We ran r2SCAN-D4/SMD//B3LYP-D4 on the aqueous cleavage of the Si-Sn bond of Si(OH)3-SnH3 (a cluster model of SiGeSn) by HF (3 further explicit waters, etchant at 1 mol/L, associative path) (remark: this method missed its lab check) and found that its Gibbs free energy of the reactant complex relative to the separated reactants at 25 °C is 13.7 kJ/mol, its Gibbs energy of activation for TS1 measured from the separated reactants (Si-F formation and H transfer, 25 °C) is 49.2 kJ/mol, its free energy of intermediate 1 (adduct) at 25 °C with respect to the separated reactants is 28.1 kJ/mol, its Gibbs energy at 25 °C of the second transition state, where the silicon–tin bond breaks, referenced to infinitely separated reactants is 29.8 kJ/mol, its Gibbs energy of the 2nd intermediate with respect to the infinitely separated reactants at 25 °C (bond ruptured, new group attached to the centre) is -8.6 kJ/mol and its Gibbs free energy of TS3 (H transfer) relative to the separated reactants at 25 °C is -6.5 kJ/mol. We ran r²SCAN on the vacancy–Si complex (V_O–Si_Ga) in monoclinic InGaZnO4 (indium gallium zinc oxide) (space group P2/m, No. 10) (ordered cation sublattice, most stable configuration taken separately for each charge state) (remark: the pair may not be bound; its two charges lie on unlike sites or axes; not checked against measurements) and found that its E(+3/+1) - E_VBM is 1.21 eV, its pressure coefficient of the (+3/+1) charge transition level with respect to the valence band edge is -52 meV/GPa and its pressure coefficient of the energy separation from the (+3/+1) level up to the CBM is 72 meV/GPa. When a freestanding (001)-oriented monoclinic ZrO2 (P21/c) thin film with a thickness of 6 cation layers (surface peroxide formed by adding 1 O to each face of the 27 Å² cell) is calculated with r2SCAN+rVV10 (remark: not checked against measurements), the ECoN in cation layer 1 from the surface (mean of both sides) is 5.9, the ECoN in cation layer 2 from the surface (mean of both sides) is 6.4 and the ECoN in cation layer 3 from the surface (mean of both sides) is 6.5. When an adsorbed Ru monomer on a pseudomorphic Zn double layer on Cu(111) is calculated with r2SCAN+rVV10 (remark: the adatom is metastable, as it's lower once it enters or rearranges the surface; functionals disagree on its spin; the added element's arrangement is assumed), the closest Zn separation at the energetically most favourable adsorption site is 2.30 angstrom, the adsorption height at the most stable site, measured from the clean surface's topmost atom is 1.52 angstrom, the Bader charge q in the most favorable site is -0.40 e and the Hirshfeld spin moment (absolute value) of the adsorbed atom at its global-minimum adsorption site is 1.25 μ_B. When a free-standing (010) film of 6 cation layers cut from polar orthorhombic (Pca21) HfO2 (polar axis c, with 1 × (O added as a peroxide) on each face per 26 Å² cell) is calculated with r2SCAN+rVV10 (remark: not checked against measurements; the k-mesh can miss a band edge), the ionisation energy (mean of both faces) is 7.30 eV, the electron affinity χ (two-surface average) is 2.91 eV and the theoretical band gap (counting any surface states) is 4.39 eV. When the reaction Hf(OiPr)4 → Hf(OiPr)3* + OiPr* (Hf(OiPr)4 = tetraisopropoxohafnium) on amorphous Al2O3 with 7.2 OH per nm² (2.22 nm² cell, gas at 10 Pa) is calculated with transition-state theory on rev-vdW-DF2//r2SCAN+rVV10 (remark: this method missed its lab check on sticking probabilities; a higher saddle may lie on the way; an unconfirmed saddle; includes a surface proton's move; one patch of a glass that a learned potential made; other bonds change too; the saddle may be that of another motion; the slab has a lower form; with estimated vibrations), the lg(k/s⁻¹) for the reaction starting from the adsorbed state, 250 °C is 11.2. We ran PBEsol on a supported Pd cluster of 2 atoms on α-SiO2(101) (cristobalite) with 4.9 single SiOH/nm² (best structure from the search, no reaction with the substrate) (remark: the same calculation in r2SCAN+rVV10 missed its lab check; a cluster changed between flat and heaped in this method) and found that its cluster binding energy per atom vs. separated adatoms on the surface (positive = bound) is 0.19 eV, its E_(N−1) + E1 − EN (adsorbed clusters and isolated adatom) is 0.38 eV, its E_form per atom (vs. bulk metal) is 2.65 eV and its average binding energy per atom of the supported cluster, free-atom reference (positive = bound) is 1.79 eV. When KTaO3 with the perovskite structure ((001) film, +3% biaxial epitaxial strain, Amm2, apc ≤ bpc) is calculated with PBEsol (remark: the same calculation in PBEsol on the r2SCAN+rVV10 structure missed its lab check), the high-frequency dielectric constant along a is 4.75, the high-frequency dielectric constant along b is 4.75 and the optical permittivity ε∞ along c is 5.10. We ran r2SCAN-D4/SMD//B3LYP-D4 on the HF-mediated splitting of the Zr–O bond in the Zr(OH)3-OSi(OH)3 cluster model of zirconium silicate in aqueous media (3 additional explicit water molecules, 1 M etchant, pathway in which the metal first binds the incoming group) (remark: this method missed its lab check; includes the metal's uptake of water; the metal may hold too few waters; forms with a further bridge, which can be much lower, were left out) and found that its G_rel of the product complex (25 °C, reference: infinitely separated reactants) is -58.3 kJ/mol. When the band of the symmetric C-H stretch of CH3 bonded to Si (3 modes per cell) at the reacting site after the step N-H* + SiMe3(NMe2) → N-SiMe3* + HNMe2 on AlN(10-10) slab with a single H adsorbed on every top-layer N and a single NH2 on every top-layer Al (computational cell 0.9 nm² in area) is calculated with r2SCAN+rVV10 (remark: the product may have lower forms), the mean length of the bonds involved in the stretch is 1.095 angstrom and the longitudinal Cartesian force constant between the bonded atoms is 29.8 eV/Å². When the reaction Ir(C2H4)2(Cp)* → Ir(cyclo[CCHCHCHCH])(C2H4)2* + H* on Al/Ir-terminated IrAl(110) is calculated with r2SCAN+rVV10//rev-vdW-DF2 (remark: this method puts whole depositions too far uphill), the reaction energy at infinite separation of the adsorbed species is -2.34 eV. We ran HSE06 on r2SCAN+rVV10 geometries on hafnium-doped, cation-deficient Al0.75Sc0.25N, hexagonal BN-like polymorph with planarity enforced, 6.25% dopant and 2.08% compensating vacancies on cation sites (zero pressure, one Al32Sc12Hf3N48 SQS) (remark: not checked against measurements) and found that its E − Ewz is 79.4 meV per formula unit. We ran LAK on r2SCAN geometries on an O atom (bonded to 4 Zn at 1.98 to 2.12 Å) in amorphous 5:1:6 indium-gallium-zinc oxide (quenched sample no. 3, free of defects) (remark: such values missed their lab check; a learned potential made the glass) and found that its NQCC C_Q for ¹⁷O is 3.58 MHz. When CH3CH(CH3)NCH2 on Ni(111) is calculated with detailed balance with unit sticking on optB88-vdW//rev-vdW-DF2 (remark: the same calculation in rev-vdW-DF2 missed its lab check on binding energies), the log10 k_des (s⁻¹) at 200 °C is 2.7, the log10 k_des (s⁻¹) at 300 °C is 5.3 and the log10 k_des (s⁻¹) at 400 °C is 7.2. When the hcp Ti (31-42) twin boundary is calculated with LDA + Landauer transport (remark: the same calculation in r2SCAN missed its lab check; may depend on the cell's size; its magnetic state is unsure), the spin-up specific resistance is 5.04 fΩ m² and the spin-resolved specific resistance (spin down) is 5.04 fΩ m². When B2 ScAl is calculated with r2SCAN + Boltzmann transport with electron-phonon scattering (remark: this method missed its lab check on Hall coefficients for a constant mean free path; may not be converged), the low-field Hall coefficient R0 at T = 295 K is -0.154 ×10⁻¹⁰ m³/C and the lattice-scattering-limited Hall mobility at 295 K is 1.1 cm²/Vs. We ran ωB97M-V//ωB97X-D3(BJ) on gaseous Sn(CH2tBu)Cl3 (name: trichloro(neopentyl)tin) (remark: not checked against measurements) and found that its vertical IP is 10.47 eV, its vertical first electron affinity is 0.17 eV, its adiabatic electron affinity (AEA) is 1.71 eV and its vertical detachment energy (VDE) of the anion is 3.26 eV. When an isolated pair of neutral Ge and La atoms (lowest electronic state found, head-on collision, by centre-of-mass energy) is calculated with scalar-relativistic LDA (remark: not checked against measurements), the distance of closest approach at 1000 eV is 0.665 angstrom and the distance of closest approach at 3000 eV is 0.4709 angstrom. When Rh_6 cluster on 1L-MoS2 (unreacted adsorbed state) is calculated with r2SCAN+rVV10 (remark: this method missed its lab check; the program warned about an electronic state; the flat form isn't level), the energy of the heaped or upright form less the flat-lying form is -0.44 eV. We ran B2GP-PLYP-D3(BJ)//ωB97X-D3(BJ) on the gas-phase dissociation IrBr(CO)3 → Ir(CO)3 + Br (remark: not checked against measurements) and found that its BDE at 0 K is 3.54 eV. When a C atom (in C10H10Co2O4; bonded to O and Co, and to Rh of the surface) of reacted dicobalt hexacarbonyl tert-butylacetylene (split into C10H10Co2O4 (on Rh) and 2 × CO (on Rh)) on clean (111) surface of rhodium (coverage 1.01 × 10¹⁴ cm⁻²) is calculated with PBEsol ΔSCF on r2SCAN+rVV10 geometries (remark: not checked against measurements; other products may be lower), the core-level C 1s binding-energy shift (relative to C bonded to O and Co in gaseous CCTBA, after adding the adsorbate-free surface's work function) is -2.56 eV. When the aqueous equilibrium [MoOCl2(H2O)3] + Cl⁻ + H⁺ ⇌ [MoCl3(OH)(H2O)2] + H2O is calculated with LC-ωPBE-D3(BJ)/SMD//B3LYP-D4 with no outer waters and a literature proton hydration energy (remark: not checked against measurements, and ωB97M-V/SMD's mean absolute error on binding constants is 8.1 log units), the decadic logarithm of Keq at 25 °C is 8.2. When the gas-phase reaction WOCl4 + SiH4 → W(O)HCl3 + SiH3Cl is calculated with PBE0-D3(BJ), the imaginary frequency of the transition state (absolute value) is 202 cm^-1, the d(Si-H) of the breaking bond in the transition state is 1.666 angstrom, the d(W-Cl) of the breaking bond in the transition state is 2.583 angstrom, the forming W-H bond length in the transition state is 1.817 angstrom and the forming Cl-Si bond length in the transition state is 2.464 angstrom. When Cl on Se's site next to N on Se's site in 2H-WSe2 (space group P63/mmc) (2H polytype, at the measured lattice, charge 0, atom: Cl with 3 W at 2.54 to 2.55 Å, 1 N at 2.76 Å and 6 Se at 3.27 to 3.28 Å, part of the defect) is calculated with HSE06 ΔSCF on r2SCAN geometries (remark: such values missed their lab check, which had only other elements), the Cl 2p core-level shift with respect to Cl_Se in the +1 charge state is -1.11 eV. When the Co_3 cluster on a 1T-SnS2 monolayer (putative ground state, reactive adsorption included) is calculated with r2SCAN+rVV10 (remark: this method missed its lab check; an atom lies within the surface; it reacts with the surface, and a lower structure may well be missing; its magnetic state differs between methods; the reference is hcp Co, though this method puts fcc lower), the E_form per atom (vs. bulk metal) is 0.57 eV. We ran ωB97X-D3(BJ) on gaseous Ti(CH3NCH2)(N(CH3)2)3 and found that its magnitude of the dipole moment is 4.14 D. When a substitutional Be impurity (Be_Si) in c-elemental silicon (-2 charge state, Td symmetry) is calculated with RPBE at r2SCAN's lattice, the mean bond length d_Be–Si from the defect Be to its 4 nearest Si atoms (64-atom host supercell, 1×1×1 k-mesh) is 2.198 angstrom. When tetragonal (P42/nmc) HfO2:V,N with V at a cation-site fraction of 12.5% and N at an anion-site fraction of 6.25% (zero pressure, one Hf28V4O60N4 SQS) is calculated with HSE06 on r2SCAN+rVV10 geometries (remark: the same calculation in r2SCAN+rVV10 missed its lab check; the tetragonal cell is distorted, and is tetragonal only on average), the total energy difference with respect to the polar Pca2_1 polymorph is 10.9 meV per formula unit. We ran r2SCAN+rVV10 on wurtzite AlN with Zn on 16.7% of the cation sites and Si on 16.7% of the cation sites ((0001) film at -3% biaxial strain, one quasi-random Al32Zn8Si8N48 cell) and found that its effective coordination number of Al is 3.9, its mean bond length around Al is 1.854 angstrom, its effective coordination number of Zn is 3.9, its mean bond length around Zn is 1.975 angstrom, its effective coordination number of Si is 3.9 and its mean bond length around Si is 1.747 angstrom. When the gas-phase reaction P(OH)2 → P(OH) + OH is calculated with a collision-limit estimate on PBE0-D3(BJ) (remark: not checked against measurements), the log₁₀ of the upper-bound high-pressure-limit rate coefficient in s⁻¹ at 200 °C is -26.1, the log₁₀ of the upper-bound high-pressure-limit rate coefficient in s⁻¹ at 300 °C is -18.6 and the log₁₀ of the upper-bound high-pressure-limit rate coefficient in s⁻¹ at 400 °C is -13.3. We ran PBEsol on r2SCAN geometries on vacancy-mediated migration of Ni in tetragonal WSi2 (tungsten silicide) (space group I4/mmm, No. 139) (substituting for W, as a complex with a vacant W site) (remark: not checked against measurements; an upper bound; activation energies built on it missed their lab check) and found that its migration barrier within the (001) plane is 6.70 eV, its upper bound on the barrier to 3D long-range migration, Em is 7.11 eV and its peak energy of the highest impurity–vacancy exchange step, measured from the most strongly bound impurity–vacancy pair is 2.83 eV. We ran RPBE//r2SCAN+rVV10 on the etch step (*Ge)2(*GeH)GeH + CF3(g) → (*Ge)2(*GeH)Ge• + CHF3(g) (CF3• taking H) on H-terminated Ge(100)-(2×1) (one H per dimer atom) (simulation box with 1.28 nm² in-plane area) (remark: r2SCAN+rVV10 missed its lab check on barriers; no saddle was found; semilocal DFT tends to lower or remove radicals' barriers) and found that its overall Ea (max. rise from any state to a later one, incl. desorption) is 0.00 eV.